Compound; Case; Theory; Remark; Result
In2O3 (Ia-3) with I on 2.08% of the O sites (9.5×10²⁰ cm⁻³); periodic array of neutral dopants, at the undoped r2SCAN lattice, no spin-orbit coupling; HSE06 on r2SCAN geometries; not checked against measurements; "computed mean energy of the second-lowest impurity band in the gap (above the valence band edge) 0.68 eV; computed bottom of the second-lowest impurity band in the gap (above the valence band edge) 0.67 eV; computed top of the second-lowest impurity band in the gap (above the valence band edge) 0.70 eV; filling of the second-lowest impurity band in the gap 100 %; share on I of the second-lowest impurity band in the gap 27 %; share on I's neighbors of the second-lowest impurity band in the gap 4 %"
hydroxylated monoclinic ZrO2(-111), with 4.5 bridging OH per nm²; "C atom (in C11H19O2; bonded to 4 C; one of 2 alike) of reacted 2,2,6,6-tetramethyl-3,5-heptanedione (enol) (split into C11H19O2 (on Zr) and H (on O)), coverage 0.56 per nm²"; PBEsol ΔSCF on r2SCAN+rVV10 geometries; "not checked against measurements; other products may be lower"; core-level C 1s binding-energy shift (relative to C bonded to 4 C in gaseous Hthd, a mean over 2 such atoms) -0.73 eV